- B2 MnRh(110), 8.4-Å-thick slab: DFT-LDA average nearest-neighbor distance ⟨dNN⟩ 2.495 Å, slab thickness between the outermost nuclei 6.392 Å, minimum atomic pair distance r_min 2.440 Å
- Pb6S5Se(010) (C2/m), 6.3-Å-thick slab: GGA-PBEsol average nearest-neighbor distance ⟨dNN⟩ 2.875 Å, slab thickness between the outermost nuclei 4.054 Å, minimum atomic pair distance r_min 2.863 Å
- YCu (Pm-3m), (110) surface, 12.3 Å film: GGA-PBE average nearest-neighbor distance ⟨dNN⟩ 2.911 Å, slab thickness between the outermost nuclei 9.896 Å, minimum atomic pair distance r_min 2.849 Å
- Pt3Au (C2/c), (001) surface, 4.6 Å film: GGA-PBEsol average nearest-neighbor distance ⟨dNN⟩ 2.718 Å, slab thickness between the outermost nuclei 2.676 Å, minimum atomic pair distance r_min 2.697 Å
- SiTi(100) (Cmmm), 9.0-Å-thick slab: GGA-PBEsol average nearest-neighbor distance ⟨dNN⟩ 2.616 Å, slab thickness between the outermost nuclei 7.306 Å, minimum atomic pair distance r_min 2.587 Å
- Al2Ni, (001)-oriented film, ~12 Å thick ({001} of the parent tetragonal lattice), outermost Al replaced by In: GGA-PBE average nearest-neighbor distance ⟨dNN⟩ 2.596 Å, out-of-plane distance between the outermost atoms 11.67 Å, substituent–host nearest-neighbor distance in the film 2.951 Å
- O5TaV(010) (P21/m), 9.3-Å-thick slab: r²SCAN average nearest-neighbor distance ⟨dNN⟩ 1.775 Å, slab thickness between the outermost nuclei 8.492 Å, minimum atomic pair distance r_min 1.579 Å
- LiNiO2 (I41/amd), (001) surface, 8.3 Å film: GGA-PBE average nearest-neighbor distance ⟨dNN⟩ 1.934 Å, slab thickness between the outermost nuclei 6.782 Å, minimum atomic pair distance r_min 1.887 Å
- VSnS4 (C2/m), sheet, 2 layers: PBE+D3(BJ) average nearest-neighbor distance ⟨dNN⟩ 2.390 Å, out-of-plane distance between the outermost atoms 8.426 Å, average layer-to-layer distance 5.500 Å
- 2H-S2Sn, ultrathin sheet, number of layers: 2: PBE+D3(BJ) average nearest-neighbor distance ⟨dNN⟩ 2.585 Å, out-of-plane distance between the outermost atoms 8.784 Å, average layer-to-layer distance 5.818 Å
- MnP-type PtSi(001), 15.0-Å-thick slab: GGA-PBE average nearest-neighbor distance ⟨dNN⟩ 2.423 Å, slab thickness between the outermost nuclei 14.06 Å, minimum atomic pair distance r_min 2.374 Å
- BCa3N3(110) (P4/mmm), 5.0-Å-thick slab: GGA-PBEsol average nearest-neighbor distance ⟨dNN⟩ 1.869 Å, slab thickness between the outermost nuclei 2.468 Å, minimum atomic pair distance r_min 1.360 Å
- Ir, (001)-oriented film, approximately 10 Å thick, with Pt on the outermost Ir sites: GGA-PBEsol average nearest-neighbor distance ⟨dNN⟩ 2.699 Å, out-of-plane distance between the outermost atoms 7.621 Å, substituent–host nearest-neighbor distance in the film 2.709 Å
- Ge2HSn2, ultrathin sheet, H → F in the outermost H layer: GGA-PBEsol average nearest-neighbor distance ⟨dNN⟩ 2.285 Å, out-of-plane distance between the outermost atoms 14.96 Å, substituent–host nearest-neighbor distance in the film 1.922 Å
- Al2LiRh(110) (Fm-3m), 8.5-Å-thick slab: GGA-PBEsol average nearest-neighbor distance ⟨dNN⟩ 2.558 Å, slab thickness between the outermost nuclei 8.353 Å, minimum atomic pair distance r_min 2.442 Å
- CrCsLiO4(110) (F-43m), 8.7-Å-thick slab: GGA-PBE (remark: doubtful) average nearest-neighbor distance ⟨dNN⟩ 1.893 Å, slab thickness between the outermost nuclei 8.308 Å, minimum atomic pair distance r_min 1.623 Å
- AuIrSn2Zr2(11-20) (R3m), 4.5-Å-thick slab: GGA-PBEsol average nearest-neighbor distance ⟨dNN⟩ 2.624 Å, slab thickness between the outermost nuclei 2.753 Å, minimum atomic pair distance r_min 2.459 Å
- CIn2S(11-20) (R3m), 7.7-Å-thick slab: GGA-PBE average nearest-neighbor distance ⟨dNN⟩ 2.259 Å, slab thickness between the outermost nuclei 6.100 Å, minimum atomic pair distance r_min 2.128 Å
- K2S(111) (Fm-3m), 8.3-Å-thick slab: DFT-LDA average nearest-neighbor distance ⟨dNN⟩ 3.106 Å, slab thickness between the outermost nuclei 6.226 Å, minimum atomic pair distance r_min 3.100 Å
- CSi2(110) (Imma), 5.1-Å-thick slab: GGA-PBEsol average nearest-neighbor distance ⟨dNN⟩ 1.818 Å, slab thickness between the outermost nuclei 4.271 Å, minimum atomic pair distance r_min 1.552 Å
- CGe3(11-20) (P-6m2), 5.4-Å-thick slab: GGA-PBEsol average nearest-neighbor distance ⟨dNN⟩ 2.086 Å, slab thickness between the outermost nuclei 4.687 Å, minimum atomic pair distance r_min 1.345 Å
- As2Ga5P3(11-20) (R3m), 3.9-Å-thick slab: GGA-PBEsol average nearest-neighbor distance ⟨dNN⟩ 2.321 Å, slab thickness between the outermost nuclei 2.630 Å, minimum atomic pair distance r_min 2.282 Å
- TiFe, (110) film, about 12 Å thick, with Zn for the outermost Fe: GGA-PBEsol average nearest-neighbor distance ⟨dNN⟩ 2.514 Å, out-of-plane distance between the outermost atoms 11.93 Å, substituent–host nearest-neighbor distance in the film 2.695 Å
- PbPTe3 (R-3), sheet, 2 layers: r2SCAN+rVV10 average nearest-neighbor distance ⟨dNN⟩ 2.577 Å, out-of-plane distance between the outermost atoms 10.91 Å, average layer-to-layer distance 7.150 Å